{"compound": "cubic iridium", "space_group": "Fm3̄m, No. 225", "system": "Si-O pair (Si on Ir's site and O off-centre on a vacant Ir site), 108-site supercell", "method": "r²SCAN", "remark": "not checked against measurements; may include binding to the vacancy beside O; the interaction reaches far, so further shells and periodic images may matter; only an order of magnitude, with no vibrational entropy", "base-10 logarithm of the mass-action constant for pair formation at 100 °C (dilute solution, concentrations per host atom)": 18.6, "base-10 logarithm of the mass-action constant for pair formation at 400 °C (dilute solution, concentrations per host atom)": 10.5}
{"compound": "cubic copper", "space_group": "Fm3̄m, No. 225", "system": "Mn-Cl pair (Mn on Cu's site and Cl on Cu's site), 108-site supercell", "method": "r²SCAN", "remark": "not checked against measurements; only an order of magnitude, with no vibrational entropy", "base-10 logarithm of the mass-action constant for pair formation at 100 °C (dilute solution, concentrations per host atom)": 2.3, "base-10 logarithm of the mass-action constant for pair formation at 400 °C (dilute solution, concentrations per host atom)": 2.0}